With r2SCAN+rVV10, we obtain for tetragonal (P42/nmc) HfO2 co-doped with 6.25 at.% Mg and 12.5 at.% Nb (cation basis) (stress-free, one quasi-random Hf26Nb4Mg2O64 cell) (remark: the tetragonal cell is distorted, and is tetragonal only on average; the cell is held, and may deform if free) a Born effective charge Z* of Nb (average) of 6.15 e, a Born effective charge Z* of Hf (average) of 5.26 e, a Born effective charge Z* of Mg (average) of 2.33 e and a Born effective charge Z* of O (average) of -2.60 e.